First-principles data

Formula  System  Functional  Remark  Shortest bond length Zn-C [Å]  Longest bond length Zn-C [Å]  Bond length Zn-O (to the surface) [Å]  Bond length Zn-Al (to the surface) [Å]  Height above the adsorbate-free surface's top heavy atom [Å]
bare α-Al2O3(0001)  Zn atom (bonded to 2 C, and to O and Al of the surface) of intact adsorbed ZnEt2, coverage 0.73 per nm²  r2SCAN+rVV10  at best metastable, as a reacted form is lower  2.02  2.18  1.95  2.71  1.6